## one extra La atom in carbon-doped silicon oxide (SiCOH) with a 1:3 methyl-to-Si ratio, in the 0 charge state, mean over the most stable site of each cell
r²SCAN results
remark: this method missed its lab check; the glass is a bond-switching model
nearest-neighbor distance of La: 2.20 Å

## interstitial lanthanum impurity in amorphous hydrogenated carbon (a-C:H, 36% H), in the 0 charge state, mean over the most stable site of each cell
r²SCAN results
remark: this method missed its lab check; the glass is a bond-switching model
nearest-neighbor distance of La: 2.31 Å